RPBE//r2SCAN+rVV10 predicts that the removal of one surface atom as GeH2(g) on dimer-reconstructed Ge(100)-(2×1) surface, each dimer atom capped by one H, after uptake of 1.6 HCl nm⁻² (surface area of 1.28 nm² per cell) (remark: not checked against measurements; a rebuilt layer, which a real surface needn't reach; an upper bound) has a minimum removal energy over the sites sampled, any ligands coming from the surface of 2.67 eV.